Computed values

Within a mean-field microkinetic model on optB88-vdW//rev-vdW-DF2 (worse than guessing on published processes), molybdenum thermal ALD on the Mo(110) surface by alternating MoOCl3 and O2 pulses (doses: 10 Pa for 2 s then 100 Pa for 10 s, with 5 s purges) (remark: this model missed its lab check; saturation is unsure, as dense layers rebuild the surface; no growth of Mo, with solid MoO2 favoured; that may be false, as this functional puts deposition too far uphill) is found to have a net Mo growth per cycle (200 °C) of 0.00 atoms/nm², a net Mo growth per cycle (300 °C) of 0.00 atoms/nm² and a net Mo growth per cycle (400 °C) of 0.00 atoms/nm².